Computed values

orthorhombic Hf3Co3Ga [#63], neutral hafnium vacancy (VHf) (6-fold site), 42 atoms per supercell, pure elements as reference | HSE06 (remark: doubtful: it includes the strain energy of another functional's geometry) | E_form 3.59 eV
rutile-type ZrO2, neutral oxygen interstitial (O_i), Zr-rich environment, 24 atoms per supercell | LDA (remark: doubtful: it includes the strain energy of another functional's geometry) | E_form 6.13 eV
Mg14InBi [P4/mmm], neutral Bi-on-Mg antisite (site 3 of 5), 32-atom cell, from the pure elements | PET-OMAD-S (machine-learned potential) | E_form 0.14 eV
SrZrN2 [R-3m], neutral Zr-on-Sr antisite, 52-atom cell, from the pure elements | WC (remark: doubtful: it includes the strain energy of another functional's geometry) | E_form -1.16 eV